First-principles data

Calculations on the reaction 1/2 H2(g) → H(surface) on H-covered GaAs(110) at a coverage of 17.7 H atoms/nm², starting from the clean surface (cell area 1.35 nm²) with r2SCAN+rVV10 (remark: this method missed its lab check on metals; a rebuilt layer, which a real surface needn't reach) yield an avg. reaction energy, zero to current coverage of 0.11 eV and an incremental reaction energy, averaged from 13.3 per nm² up to this coverage of 0.41 eV.